First-principles data

With optB86b-vdW, we obtain for PbAu2S2 in #15 an energy of formation of -0.24 eV/atom.
Calculations on AlPS in #62 with r2SCAN yield a calculated band gap of 1.53 eV.
Calculations on InI3 in Pmmn with r2SCAN+rVV10 yield a net moment of 0.00 μB/atom.
With r2SCAN, we obtain for Cs2LiScI6 in #166 an electronic permittivity by r2SCAN of 3.91.
Calculations on NdAlO2S in #59 with PBE (remark: 4f moments left out) yield a net moment of 0.00 μB/atom.
Calculations on Mn2TiO6 in #136 with r2SCAN yield a volume of 9.6 Å³/atom.
With r2SCAN, we obtain for ScMnNi2Sb2 in #122 a density of 7.05 g/cm³, a cohesive energy of 4.24 eV/atom and a states at Fermi level of 0.282 per eV per atom.
With r2SCAN, we obtain for Cs2ZnSn in #51 an energy of formation of -0.14 eV/atom.
Calculations on PbLuAgS3 in #36 with rev-vdW-DF2 yield a density of 7.07 g/cm³ and an energy above competing phases of 39 meV/atom.
Calculations on LiSc2NbO6 in #146 with r2SCAN yield an energy of formation of -3.30 eV/atom.
With r2SCAN, we obtain for Li2CaSnS4 in I-42m a net moment of 0.00 μB/atom.
With r2SCAN+U, we obtain for Cd2CrO4 in #227 a density of 6.41 g/cm³ and an energy above competing phases of 131 meV/atom.
With derived from G₀W₀@HSE06, we obtain for MgSe in #136 a widening of HSE06's gap by G0W0 of 1.14 eV.
Calculations on KLa2NbO6 in #12 with r2SCAN yield a density of 5.32 g/cm³, an energy above competing phases of -32 meV/atom and a cohesive energy of 6.51 eV/atom.
Calculations on Li2Cu2HfS4 in #121 with PBE yield a volume of 20.5 Å³/atom.
With HSEsol, we obtain for Ra2SbBr in R-3m a net moment of 0.00 μB/atom.
Calculations on Eu3BiN in #221 with r2SCAN yield a net moment of 4.20 μB/atom.
With PBE, we obtain for Zr2WRe3 in #194 an energy of formation of -0.31 eV/atom.
With r2SCAN+rVV10, we obtain for Ca7Sb3ON in #65 a net moment of 0.00 μB/atom.
With r2SCAN, we obtain for MnRhPtZn in #99 a volume of 14.0 Å³/atom.
Calculations on cubic antiperovskite Ca3BiN with r2SCAN yield a bulk modulus of 59 GPa.
With vdW-DF-cx, we obtain for cubic CaZrO3 in #221 a density of 4.30 g/cm³ and an energy above competing phases of 200 meV/atom. Measurements on CaZrO3 (perovskite type, Pnma) find a density of 4.621 g/cm³ (X-ray cell volume).
Calculations on MgNi11 in #123 with r2SCAN yield an energy of formation of 0.00 eV/atom.
Calculations on Sr2BiTaO6 in I4/m with r2SCAN yield a net moment of 0.00 μB/atom.